DFT results

Within MACE-MPA-0 (machine-learned potential), Nb2VW3 (space group P4/mmm) (remark: without LO-TO splitting) is found to have a highest zone-center phonon of 271 cm-1.
Within GGA-PBEsol, AgIn3P2Te2 (space group P-4m2) (remark: without LO-TO splitting) is found to have a highest zone-center phonon of 301 cm-1.
LuHI2 (space group P6_3/mmc) was studied in vdW-DF (remark: without LO-TO splitting), where its highest zone-center phonon equals 893 cm-1.
ThBi (space group R-3m) (-2% uniaxial strain along [0001]) was studied in GGA-PBEsol (remark: without LO-TO splitting), where its highest zone-center phonon equals 143 cm-1.
Within rVV10, C6Al2Cl10N2Se4 (space group P-1) (remark: without LO-TO splitting) is found to have a highest zone-center phonon of 1478 cm-1.
RuPtRhAl (space group F-43m) was studied in MACE-MPA-0 (machine-learned potential) (remark: without LO-TO splitting), where its highest zone-center phonon equals 229 cm-1.
Bi3Te2S2 (space group C2/m) was studied in PET-MAD-S 1.6 (machine-learned potential) (remark: doubtful: it relaxed to a cell whose proportions differ from the given one's by over 8%; without LO-TO splitting), where its highest zone-center phonon equals 239 cm-1.
Hf2AlO (space group P6_3/mmc) was studied in MACE-MPA-0 (machine-learned potential) (remark: without LO-TO splitting), where its highest zone-center phonon equals 325 cm-1.
Within MACE-MPA-0 (machine-learned potential), Ca2La3YO8 (space group Amm2) (remark: without LO-TO splitting) is found to have a highest zone-center phonon of 701 cm-1.
Ti2Co3Al (space group R-3m) was studied in BEEF-vdW (remark: without LO-TO splitting), where its highest zone-center phonon equals 506 cm-1.
K2LaRuO6 (space group Fm-3m) was studied in MACE-MPA-0 (machine-learned potential) (remark: without LO-TO splitting), where its highest zone-center phonon equals 741 cm-1.
AlGa2N3 (space group Cmc2_1) (with the lattice vectors of AlIn2N3) was studied in GGA-PBEsol (remark: without LO-TO splitting), where its highest zone-center phonon equals 551 cm-1.
In6GaAs6Sb (space group R3m) was studied in PET-OMAD-S (machine-learned potential) (remark: without LO-TO splitting), where its highest zone-center phonon equals 224 cm-1.
Within r²SCAN, ScIrAl (space group P-62m) (remark: without LO-TO splitting) is found to have a highest zone-center phonon of 350 cm-1.
TiMoGe2Si2 (space group F222) was studied in PET-OMat-S (machine-learned potential) (remark: without LO-TO splitting), where its highest zone-center phonon equals 400 cm-1.
ScSnN2 (space group P4/mmm) was studied in GGA-PBEsol (remark: without LO-TO splitting), where its highest zone-center phonon equals 395 cm-1.